Calculated properties

Task: estimate the GGA-PBEsol result for a Pd atom occupying a Cu lattice site (PdCu) in NbRh$_2$Cu intermetallic (P4/mmm, No. 123) (sublattice concentration 1/8).
Answer: density of states within about 0.4 eV of the Fermi level 0.321 states/eV per atom

Q: What does SevenNet-l3i5 (machine-learned potential) give for La$_4$Y$_4$Bi$_3$Sb (lanthanum yttrium bismuth antimonide) (I4mm, No. 107)?
A: The bulk modulus is 54 GPa.

Task: estimate the r2SCAN+SOC result for a Cd atom occupying an In lattice site (CdIn) in Hf$_3$InN$_2$ (hafnium indium nitride) (P6$_3$/mmc, No. 194) (sublattice concentration 1/6) (remark: doubtful: it includes the strain energy of another functional's geometry).
Answer: substitution energy 0.7 eV

Task: estimate the r²SCAN result for Au substituting for Pd in CaMgPd2Si2 (P-3m1) (1 in 18).
Answer: substitution energy 0.5 eV

Task: estimate the GGA-PBEsol result for the Sr₂AuN(0 1 0) surface (P2₁/m) (7.8 Å film).
Answer: mean distance to the nearest neighbour 2.615 Å, distance between the film's outermost nuclei 5.284 Å and shortest distance between two atoms 2.506 Å

Q: What does r²SCAN give for a neutral Si vacancy (next to 5 Fe and 3 Mn) in MnFeSi (P3m1) (36-atom cell) (remark: not the ground state; doubtful: the moment doesn't fit the electron count, so bands are partly filled on this k-mesh)?
A: The calculated gap between filled and empty levels is 0.000 eV.

Task: estimate the PBEsol+SOC result for the (11$\bar{2}$0) surface of BaPdAs (barium palladium arsenide) (P$\bar{6}$m2, No. 187) (4.3 Å thick).
Answer: surface energy 0.9 J/m2

Task: estimate the r²SCAN result for neutral interstitial N ($\mathrm{N_{i}}$) in Pt$_3$Ag$_4$ intermetallic (R3, No. 146) (cell size N$_{atoms}$ = 28).
Answer: largest shift of a host atom 0.163 Å